Computed values

the reaction Ru(C2H4)Cp(CO)2* → RuCp(CO)2* + C2H4* on Ru(0001) / harmonic transition-state theory on RPBE//rev-vdW-DF2 (remark: the barrier may be far too high, as the path may not begin at the reactant's lowest pose) / decadic logarithm of the forward rate coefficient in s⁻¹ at 200 °C 1.2 / decadic logarithm of the forward rate coefficient in s⁻¹ at 300 °C 3.2 / decadic logarithm of the forward rate coefficient in s⁻¹ at 400 °C 4.5 / lg(k_rev/s⁻¹) at 300 °C, site-normalised, unit coverages -0.4
reaction MoCp(CO)2(NO)* + H* → Mo(CO)2(NO)* + CpH* on Mo(110) precovered with 11.4 H per nm², periodic surface cell of 1.75 square nanometres / harmonic transition-state theory on RPBE//rev-vdW-DF2 (remark: an adsorbed state may be short-lived; only an estimate, as no saddle converged; may be too fast, as any rise to the separated fragments isn't counted) / common logarithm of the rate constant of the forward reaction in s⁻¹ per site, at 200 °C and unit coverages -36.4 / common logarithm of the rate constant of the forward reaction in s⁻¹ per site, at 300 °C and unit coverages -27.3 / common logarithm of the rate constant of the forward reaction in s⁻¹ per site, at 400 °C and unit coverages -20.9